Calculated properties

Task: estimate the r2SCAN meta-GGA result for a neutral calcium monovacancy in Cs$_2$CaF$_4$ (I4/mmm, No. 139) (Ca-rich).
Answer: ΔM$_{tot}$ 0.0 Bohr magnetons

Task: estimate the r2SCAN with HSE06 band edges result for an antimony-on-tellurium substitution in Na$_4$MgTeO$_6$ (C2, No. 5) (remark: further charges may be stable).
Answer: no. of unpaired electrons for defect charge 0 1 and no. of unpaired electrons for defect charge -1 0.00

Task: estimate the r2SCAN meta-GGA result for Sc$_5$Ge$_2$Te$_2$ (001) (Cmce, No. 64) (top layer a half layer of ScTe$_2$, then Ge).
Answer: directionally averaged tensile surface stress 0.3 N/m

Q: What does r2SCAN with HSE06 band edges give for the hydrogen interstitial in Al$_2$GeSe (I$\bar{4}$2d, No. 122) (remark: further charges may be stable)?
A: The (+/−) defect level above the top of the valence band is 0.99 eV and the (+/−) defect level below the bottom of the conduction band is 0.82 eV.

Q: What does r2SCAN+U give for 9R-CsNiF$_3$ (10$\bar{1}$1) (top layer a half layer of CsF, then Cs)?
A: The atom-projected moment m of the Ni atoms closest to the surface is 1.71 Bohr magnetons.

Task: estimate the RPA+ on r2SCAN's orbitals result for migration of the hydrogen interstitial in fluorite-type CaF$_2$ (singly negative) (remark: this method missed its lab check).
Answer: E$_{mig}$ for diffusion in three dimensions 0.63 eV

Task: estimate the r2SCAN meta-GGA result for the complex formed by an arsenic-on-silicon substitution and a phosphorus-on-carbon substitution in 4H-SiC (P6$_3$mc, No. 186) (remark: As_Si–P_C(+2) can rearrange into a lower defect).
Answer: lowest energy found at a separation of 3.61 Å relative to the nearest-neighbor pair (charge state +2) -0.12 eV

Q: What does HSE06 hybrid DFT give for apatite-type Ba$_5$Mn$_3$O$_{12}$F (10$\bar{1}$1) (top layer a half layer of O, then Ba, a half layer of O and O, from the bulk band edges)?
A: The electron affinity is 1.89 eV.

Task: estimate the r2SCAN with HSE06 band edges result for the hydrogen interstitial in Bi$_3$InO$_6$ (R$\bar{3}$, No. 148) (at the chemical potential limit most favorable to the defect).
Answer: defect formation energy of the +1 charge state for E$_F$ at the valence band edge -1.24 eV and defect formation energy of the -1 charge state for E$_F$ at the valence band edge 3.79 eV

Q: What does r2SCAN+rVV10 give for AgSnTeSe (R$\bar{3}$m, No. 166)?
A: The density of states at the Fermi energy including spin-orbit interaction is 0.29 per eV per atom.

Q: What does RPA+ on HSE06's orbitals give for Mn migration by the interstitial mechanism in ZnTe (zinc-blende, charge +2, unpaired electrons: 5) (remark: this method missed its lab check)?
A: The E$_{mig}$ for diffusion in three dimensions is 0.58 eV.

Q: What does r2SCAN+U+rVV10 give for Mg$_3$FeCl$_8$ (C2/m, No. 12)?
A: The calculated monolayer bandgap E$_g$ is 3.28 eV.